Zr3Br2Cl4 in P3m1; r2SCAN+rVV10 shifted to the HSE06 gap; theoretical onset–gap separation (E_onset − E_gap): 0.89 eV; direct-transition absorption onset at α = 10 × 10⁴ cm⁻¹: 1.98 eV
NaLiPo in Pnma; r2SCAN shifted to the HSE06 gap with spin–orbit coupling; theoretical onset–gap separation (E_onset − E_gap): 0.15 eV; direct-transition absorption onset at α = 10 × 10⁴ cm⁻¹: 2.84 eV; α_direct at λ = 589 nm: 4.1 per μm; theoretical maximum power conversion efficiency of a 0.5 μm thick solar cell from direct absorption: 29.2 %
MnPtSbO₆ in C2/c; r2SCAN+U shifted to the HSE06 gap; theoretical onset–gap separation (E_onset − E_gap): 0.13 eV; direct-transition absorption onset at α = 10 × 10⁴ cm⁻¹: 1.91 eV; α_direct at λ = 589 nm: 13 per μm; theoretical maximum power conversion efficiency of a 0.5 μm thick solar cell from direct absorption: 27.2 %
NaTl₂PaSe₄ in P2/m; r2SCAN+rVV10 shifted to the HSE06 gap; theoretical onset–gap separation (E_onset − E_gap): 0.93 eV; direct-transition absorption onset at α = 10 × 10⁴ cm⁻¹: 2.88 eV; α_direct at λ = 589 nm: 0.14 per μm; theoretical maximum power conversion efficiency of a 0.5 μm thick solar cell from direct absorption: 9.7 %
CaMn₂P₂ in P3̄m1; r2SCAN shifted to the HSE06 gap; theoretical onset–gap separation (E_onset − E_gap): 0.21 eV; direct-transition absorption onset at α = 10 × 10⁴ cm⁻¹: 1.96 eV; α_direct at λ = 589 nm: 13 per μm; theoretical maximum power conversion efficiency of a 0.5 μm thick solar cell from direct absorption: 24.7 %
BaMgSn in Pnma; r2SCAN shifted to the HSE06 gap with spin–orbit coupling; theoretical onset–gap separation (E_onset − E_gap): 0.14 eV; direct-transition absorption onset at α = 10 × 10⁴ cm⁻¹: 1.05 eV; α_direct at λ = 589 nm: 59 per μm; theoretical maximum power conversion efficiency of a 0.5 μm thick solar cell from direct absorption: 0.2 %
BaP₈ in P1̄; r2SCAN shifted to the HSE06 gap; theoretical onset–gap separation (E_onset − E_gap): 0.41 eV; direct-transition absorption onset at α = 10 × 10⁴ cm⁻¹: 2.26 eV; α_direct at λ = 589 nm: 4.9 per μm; theoretical maximum power conversion efficiency of a 0.5 μm thick solar cell from direct absorption: 19.0 %
Rb2Pd3US6 in Fmmm; r2SCAN shifted to the HSE06 gap; theoretical onset–gap separation (E_onset − E_gap): 0.11 eV; direct-transition absorption onset at α = 10 × 10⁴ cm⁻¹: 1.82 eV; α_direct at λ = 589 nm: 4.0 per μm; theoretical maximum power conversion efficiency of a 0.5 μm thick solar cell from direct absorption: 22.5 %
GeSiAsP in P3m1; r2SCAN+rVV10 shifted to the HSE06 gap; theoretical onset–gap separation (E_onset − E_gap): 1.44 eV; direct-transition absorption onset at α = 10 × 10⁴ cm⁻¹: 2.66 eV; α_direct at λ = 589 nm: 0.36 per μm; theoretical maximum power conversion efficiency of a 0.5 μm thick solar cell from direct absorption: 4.8 %
NpV₂O₆ in C2/m; r2SCAN+U shifted to the HSE06 gap; theoretical onset–gap separation (E_onset − E_gap): 0.15 eV; direct-transition absorption onset at α = 10 × 10⁴ cm⁻¹: 2.65 eV; α_direct at λ = 589 nm: 0.00 per μm; theoretical maximum power conversion efficiency of a 0.5 μm thick solar cell from direct absorption: 11.3 %
lithium monophosphide in P2₁/c; r2SCAN shifted to the HSE06 gap; theoretical onset–gap separation (E_onset − E_gap): 0.40 eV; direct-transition absorption onset at α = 10 × 10⁴ cm⁻¹: 2.41 eV; α_direct at λ = 589 nm: 1.9 per μm; theoretical maximum power conversion efficiency of a 0.5 μm thick solar cell from direct absorption: 18.3 %
KYbSiS₄ in P2₁; r2SCAN shifted to the HSE06 gap; theoretical onset–gap separation (E_onset − E_gap): 0.02 eV; direct-transition absorption onset at α = 10 × 10⁴ cm⁻¹: 2.23 eV; α_direct at λ = 589 nm: 1.8 per μm; theoretical maximum power conversion efficiency of a 0.5 μm thick solar cell from direct absorption: 20.9 %
Bi₂InNbO₇ in Imma; r2SCAN shifted to the HSE06 gap with spin–orbit coupling; theoretical onset–gap separation (E_onset − E_gap): 0.28 eV; direct-transition absorption onset at α = 10 × 10⁴ cm⁻¹: 3.39 eV; α_direct at λ = 589 nm: 0.00 per μm; theoretical maximum power conversion efficiency of a 0.5 μm thick solar cell from direct absorption: 4.4 %
Ca3GaAs3 in P63/m; r2SCAN+rVV10 shifted to the HSE06 gap; theoretical onset–gap separation (E_onset − E_gap): 0.46 eV; direct-transition absorption onset at α = 10 × 10⁴ cm⁻¹: 2.25 eV; α_direct at λ = 589 nm: 0.00 per μm; theoretical maximum power conversion efficiency of a 0.5 μm thick solar cell from direct absorption: 13.6 %
BaSr3Zr4Se12 in Pm; r2SCAN+rVV10 shifted to the HSE06 gap; theoretical onset–gap separation (E_onset − E_gap): 0.70 eV; direct-transition absorption onset at α = 10 × 10⁴ cm⁻¹: 2.34 eV; α_direct at λ = 589 nm: 6.2 per μm; theoretical maximum power conversion efficiency of a 0.5 μm thick solar cell from direct absorption: 16.5 %
CaBeSbH in P3m1; r2SCAN shifted to the HSE06 gap; theoretical onset–gap separation (E_onset − E_gap): 0.64 eV; direct-transition absorption onset at α = 10 × 10⁴ cm⁻¹: 2.96 eV; α_direct at λ = 589 nm: 0.00 per μm; theoretical maximum power conversion efficiency of a 0.5 μm thick solar cell from direct absorption: 8.5 %
Gd₂Ag₂SeS₃ in Cm; r2SCAN shifted to the HSE06 gap; theoretical onset–gap separation (E_onset − E_gap): 0.54 eV; direct-transition absorption onset at α = 10 × 10⁴ cm⁻¹: 2.99 eV; α_direct at λ = 589 nm: 0.014 per μm; theoretical maximum power conversion efficiency of a 0.5 μm thick solar cell from direct absorption: 8.7 %
BaAg₂SiSe₃S in P1; r2SCAN+rVV10 shifted to the HSE06 gap; theoretical onset–gap separation (E_onset − E_gap): 1.34 eV; direct-transition absorption onset at α = 10 × 10⁴ cm⁻¹: 3.29 eV; α_direct at λ = 589 nm: 0.19 per μm; theoretical maximum power conversion efficiency of a 0.5 μm thick solar cell from direct absorption: 7.1 %
Rb₂Li₂PaSe₄ in C2/m; r2SCAN+rVV10 shifted to the HSE06 gap; theoretical onset–gap separation (E_onset − E_gap): 0.40 eV; direct-transition absorption onset at α = 10 × 10⁴ cm⁻¹: 4.47 eV; α_direct at λ = 589 nm: 0.00 per μm; theoretical maximum power conversion efficiency of a 0.5 μm thick solar cell from direct absorption: 5.6 %
AgZn₂AlSe₄ in I4̄2m; r2SCAN shifted to the HSE06 gap; theoretical onset–gap separation (E_onset − E_gap): 0.11 eV; direct-transition absorption onset at α = 10 × 10⁴ cm⁻¹: 3.56 eV; α_direct at λ = 589 nm: 0.00 per μm; theoretical maximum power conversion efficiency of a 0.5 μm thick solar cell from direct absorption: 15.7 %
AgC12N2H8Cl in C2; r2SCAN+rVV10 shifted to the HSE06 gap; theoretical onset–gap separation (E_onset − E_gap): 0.11 eV; direct-transition absorption onset at α = 10 × 10⁴ cm⁻¹: 4.17 eV; α_direct at λ = 589 nm: 0.00 per μm; theoretical maximum power conversion efficiency of a 0.5 μm thick solar cell from direct absorption: 7.5 %
manganese disulphide in P2₁/c; r2SCAN shifted to the HSE06 gap; theoretical onset–gap separation (E_onset − E_gap): 0.04 eV; direct-transition absorption onset at α = 10 × 10⁴ cm⁻¹: 1.78 eV; α_direct at λ = 589 nm: 21 per μm; theoretical maximum power conversion efficiency of a 0.5 μm thick solar cell from direct absorption: 28.4 %
Na₄Cu₃FeO₈ in R3̄m; r2SCAN+U shifted to the HSE06 gap; theoretical onset–gap separation (E_onset − E_gap): 0.66 eV; direct-transition absorption onset at α = 10 × 10⁴ cm⁻¹: 2.85 eV; α_direct at λ = 589 nm: 0.00 per μm; theoretical maximum power conversion efficiency of a 0.5 μm thick solar cell from direct absorption: 10.9 %
CsLiRuF₆ in P312; r2SCAN shifted to the HSE06 gap; theoretical onset–gap separation (E_onset − E_gap): 0.03 eV; direct-transition absorption onset at α = 10 × 10⁴ cm⁻¹: 6.50 eV; α_direct at λ = 589 nm: 0.00 per μm; theoretical maximum power conversion efficiency of a 0.5 μm thick solar cell from direct absorption: 2.3 %
K₃Cu₃Nb₂Se₈ in C2/c; r2SCAN+rVV10 shifted to the HSE06 gap; theoretical onset–gap separation (E_onset − E_gap): 0.19 eV; direct-transition absorption onset at α = 10 × 10⁴ cm⁻¹: 2.73 eV; α_direct at λ = 589 nm: 0.00 per μm; theoretical maximum power conversion efficiency of a 0.5 μm thick solar cell from direct absorption: 9.9 %
NaTlSnBr6 in P-31c; r2SCAN+rVV10 shifted to the HSE06 gap; theoretical onset–gap separation (E_onset − E_gap): 0.10 eV; direct-transition absorption onset at α = 10 × 10⁴ cm⁻¹: 2.55 eV; α_direct at λ = 589 nm: 0.00 per μm; theoretical maximum power conversion efficiency of a 0.5 μm thick solar cell from direct absorption: 13.5 %
Li₂PaRuO₆ in R3̄; r2SCAN shifted to the HSE06 gap; theoretical onset–gap separation (E_onset − E_gap): 0.35 eV; direct-transition absorption onset at α = 10 × 10⁴ cm⁻¹: 2.94 eV; α_direct at λ = 589 nm: 0.00 per μm; theoretical maximum power conversion efficiency of a 0.5 μm thick solar cell from direct absorption: 8.2 %
Cs₃RbAu₂Sb₂ in Pm; r2SCAN+rVV10 shifted to the HSE06 gap; theoretical onset–gap separation (E_onset − E_gap): 0.19 eV; direct-transition absorption onset at α = 10 × 10⁴ cm⁻¹: 2.15 eV; α_direct at λ = 589 nm: 7.3 per μm; theoretical maximum power conversion efficiency of a 0.5 μm thick solar cell from direct absorption: 24.4 %
LaCuTeSe in P2₁/c; r2SCAN+rVV10 shifted to the HSE06 gap; theoretical onset–gap separation (E_onset − E_gap): 0.06 eV; direct-transition absorption onset at α = 10 × 10⁴ cm⁻¹: 2.20 eV; α_direct at λ = 589 nm: 7.6 per μm; theoretical maximum power conversion efficiency of a 0.5 μm thick solar cell from direct absorption: 28.8 %
Ba₆Y₂PtRu₃O₁₈ in P3m1; r2SCAN shifted to the HSE06 gap; theoretical onset–gap separation (E_onset − E_gap): 0.25 eV; direct-transition absorption onset at α = 10 × 10⁴ cm⁻¹: 2.40 eV; α_direct at λ = 589 nm: 3.8 per μm; theoretical maximum power conversion efficiency of a 0.5 μm thick solar cell from direct absorption: 24.9 %
SrZnPoO in P6₃mc; r2SCAN shifted to the HSE06 gap with spin–orbit coupling; theoretical onset–gap separation (E_onset − E_gap): 0.09 eV; direct-transition absorption onset at α = 10 × 10⁴ cm⁻¹: 3.07 eV; α_direct at λ = 589 nm: 6.5 per μm; theoretical maximum power conversion efficiency of a 0.5 μm thick solar cell from direct absorption: 27.0 %
Ba₁₁Ta₆S₂₆ in P1; r2SCAN+rVV10 shifted to the HSE06 gap; theoretical onset–gap separation (E_onset − E_gap): 0.28 eV; direct-transition absorption onset at α = 10 × 10⁴ cm⁻¹: 2.39 eV; α_direct at λ = 589 nm: 5.0 per μm; theoretical maximum power conversion efficiency of a 0.5 μm thick solar cell from direct absorption: 24.0 %